Calculated properties

Rb₂TeBr₂Cl₂I₂ (space group C2/m)
functional: LAK
remark: doubtful: it includes the strain energy of another functional's geometry
alloy formation enthalpy from the I4/m parent compounds Rb₂TeBr₄I₂ and Rb₂TeCl₄I₂: -0.065 meV per atom